Computed values

Q: What does r2SCAN give for CaHgGe (P63mc, hexagonal)?
A: The Ca 3d PDOS at E_F (states/eV/Ca atom) is 0.018, the Hg 5d PDOS at E_F (states/eV/Hg atom) is 0.004, the Ge 4s PDOS at E_F (states/eV/Ge atom) is 0.007 and the Ge 4p PDOS at E_F (states/eV/Ge atom) is 0.057.

Q: What does r2SCAN give for NaPd3O4 (Pm-3n, cubic)?
A: The Pd 4d PDOS at E_F (states/eV/Pd atom) is 0.57 and the O 2p PDOS at E_F (states/eV/O atom) is 0.14.

Q: What does r2SCAN give for In (Cmce, orthorhombic)?
A: The In 5s PDOS at E_F (states/eV/In atom) is 0.035 and the In 5p PDOS at E_F (states/eV/In atom) is 0.18.

Q: What does r2SCAN give for TlMnSeF2 (P4/mmm)?
A: The Tl 6s PDOS at E_F (states/eV/Tl atom) is 0.20, the Tl 6p PDOS at E_F (states/eV/Tl atom) is 0.062, the Mn 3d PDOS at E_F (states/eV/Mn atom) is 0.28, the Se 4p PDOS at E_F (states/eV/Se atom) is 0.37 and the F 2p PDOS at E_F (states/eV/F atom) is 0.060.

Q: What does r2SCAN give for Ca3Au7Si4 (Imm2, orthorhombic)?
A: The Ca 3d PDOS at E_F (states/eV/Ca atom) is 0.28, the Au 5d PDOS at E_F (states/eV/Au atom) is 0.097 and the Si 3p PDOS at E_F (states/eV/Si atom) is 0.39.

Task: estimate the r2SCAN result for MnPd4Cu2Te (R-3m, rhombohedral).
Answer: Mn 3d PDOS at E_F (states/eV/Mn atom) 0.17, Pd 4d PDOS at E_F (states/eV/Pd atom) 0.26, Cu 3d PDOS at E_F (states/eV/Cu atom) 0.12, Te 5s PDOS at E_F (states/eV/Te atom) 0.053 and Te 5p PDOS at E_F (states/eV/Te atom) 0.45

Task: estimate the r2SCAN result for YRh6In5 (Cmmm, orthorhombic).
Answer: Y 4d PDOS at E_F (states/eV/Y atom) 0.22, Rh 4d PDOS at E_F (states/eV/Rh atom) 0.43, In 5s PDOS at E_F (states/eV/In atom) 0.020 and In 5p PDOS at E_F (states/eV/In atom) 0.18

Task: estimate the r2SCAN result for Y3Ge5 (Fdd2).
Answer: Y 4d PDOS at E_F (states/eV/Y atom) 0.50, Ge 4s PDOS at E_F (states/eV/Ge atom) 0.042 and Ge 4p PDOS at E_F (states/eV/Ge atom) 0.20